[G0W0@ωB97X-D3(BJ)//ωB97X-D3(BJ)] gaseous GeF2Cl, name: chlorodifluorogermyl radical (remark: not checked against measurements): BE of occupied level 1 (levels counted from the highest, degeneracies grouped) = 10.9 eV, BE of occupied level 2 (levels counted from the highest, degeneracies grouped) = 12.9 eV, BE of occupied level 3 (levels counted from the highest, degeneracies grouped) = 13.1 eV, BE of occupied level 4 (levels counted from the highest, degeneracies grouped) = 14.5 eV, BE of occupied level 5 (levels counted from the highest, degeneracies grouped) = 15.0 eV, BE of occupied level 6 (levels counted from the highest, degeneracies grouped) = 15.2 eV